Y₂SiCl₂ (space group R3̄m), temperature: 600, bands: hse06, carriers: electrons, doping: 20 by AMSET (r²SCAN's bands fitted to HSE06's, with spin-orbit coupling) -> electron mobility at 600 K (AMSET) 71 cm2/V·s, AMSET electron mobility along the second-best axis at 600 K 105 cm2/V·s, relative contribution of polar optical phonons to electron scattering in the pure crystal at 600 K 91 %, polar optical phonon scattering rate of electrons in the pure crystal at 600 K 63.6 per ps, AMSET mobility at 600 K for an electron concentration of 10²⁰ cm⁻³ 67 cm2/V·s, AMSET-calculated electronic conductivity at 600 K for electron doping of 10²⁰ cm⁻³ 1084 S/cm
Ba₂AlNbO₆ (space group Fm3̄m), temperature: 600, bands: hse06, carriers: electrons, doping: 21 by AMSET (r²SCAN's bands fitted to HSE06's, with spin-orbit coupling) -> electron mobility at 600 K (AMSET) 4 cm2/V·s, AMSET electron mobility along the second-best axis at 600 K 4 cm2/V·s, relative contribution of polar optical phonons to electron scattering in the pure crystal at 600 K 98 %, polar optical phonon scattering rate of electrons in the pure crystal at 600 K 342.0 per ps, AMSET-calculated drift mobility μn at an electron density of 10²¹ cm⁻³ and 600 K 14 cm2/V·s, AMSET electrical conductivity σ for n-type doping of 10²¹ cm⁻³ at 600 K 2232 S/cm